[TASK] near-interface oxygen vacancy in a-Al2O3/a-SiO2, 2.1 Å into the amorphous Al2O3 from interface 2, at a site bonded to 3 Al (remark: one site in one model; a metastable level in HSE06; includes a wider rearrangement of the stack; the same calculation in HSE06 missed its lab check): defect level (+1/0) above E_V of a-Al2O3 = 1.28 eV
[HSE06] an O vacancy near the interface of amorphous Al2O3 on amorphous InGaZnO4, 6.4 Å into the amorphous InGaZnO4 from interface 1, at a site bonded to 2 In + 2 Zn (remark: one site in one model; one charge is only metastable; the glass itself may hold the carrier; the defect moves or rebonds away from this site; not converged with the cell's size; a lower structure may be missing; this method missed its lab check): defect level (+2/0) above E_V of a-Al2O3 = 2.52 eV, separation between the amorphous Al2O3 conduction-band edge and the +2/0 trap level, E_C − E_t = 2.92 eV